Calculated properties

Task: estimate the r²SCAN result for Ti8Nb(0 0 1) in I4/mmm (4.0 Å thick film).
Answer: density of electronic states g(E) within roughly 0.2 eV on either side of the Fermi level 1.090 states/eV per atom

Task: estimate the r²SCAN result for CoPt3(1 1 0) in Pmmm (6.6 Å thick film).
Answer: total magnetic moment per atom 0.87 μ_B/atom

Q: What does GGA-PBEsol give for La3Pd2Ag in R-3c?
A: The bulk modulus is 62 GPa.

Q: What does r²SCAN give for CoNiGe in Pmc2_1?
A: The V/N is 11.3 Å³/atom.

Q: What does AM05 give for the (11-20) surface of Ag4CuIn in P3m1 (7.3 Å film) (remark: doubtful: it includes the strain energy of another functional's geometry)?
A: The surface energy is 0.94 J/m2.

Q: What does r²SCAN give for the (1 1 0) surface of uranium arsenide (UAs) in Pm-3m (9.8 Å thick film)?
A: The total magnetic moment per atom is 1.48 μ_B/atom.

Task: estimate the MACE-MPA-0+D3(BJ) (machine-learned potential) result for Br substituting for Te (site 1 of 4) in In8Te4Se3S in P3m1 (1 in 12).
Answer: substitution energy -0.95 eV

Q: What does GGA-PBEsol give for Sr4CaBi2O2 in P4/mmm (remark: doubtful)?
A: The low-frequency dielectric constant is 27.6.

Task: estimate the PBEsol+D3(BJ) result for In2Al3P5(1 0 0) in C2 (13.3 Å thick film).
Answer: electron affinity χ 3.48 eV

Task: estimate the rev-vdW-DF2 result for a 2D form of WReS4 in P-1 (2 ML).
Answer: E_vac − E_VBM 5.85 eV

Q: What does r²SCAN give for Zr_Cd in rhombohedral cadmium metastannate (1 of 8 replaced)?
A: The lattice constant a is 5.532 angstrom, the c-axis length is 15.03 angstrom, the ⟨d⟩ from the doped site to its 6 NNs is 2.161 angstrom and the relative change in volume per atom is 1.276 %.

Q: What does r²SCAN+rVV10 give for Ru_Ti in ZrTiSe4 in P2/m (1 of 4 replaced)?
A: The density of electronic states g(E) within roughly 0.4 eV on either side of the Fermi level is 0.298 states/eV per atom, the spin polarization ratio near the Fermi energy is -22.79 %, the M_tot per cell is 1.297 μB and the maximum site-projected spin moment is 0.865 μB.

Q: What does r²SCAN give for CoPd in P3m1?
A: The lattice constant a is 2.665 angstrom and the c-axis length is 25.48 angstrom.

Task: estimate the PBEsol+D3(BJ) result for Ga_Ge in GeSi2O6 in C2/c (1 of 4 replaced).
Answer: M_tot per cell 1 μB and maximum site-projected spin moment 0.097 μB

Task: estimate the HSE result for CaSn2Te3(11-20) in P-3m1 (6.7 Å thick film).
Answer: calculated E_gap 0.55 eV

Q: What does GGA-PBEsol give for Cl_S (site 1 of 3) in La3NiInS7 in P6_3 (1 of 14 replaced) (remark: not the ground state)?
A: The substitution energy is -0.25 eV.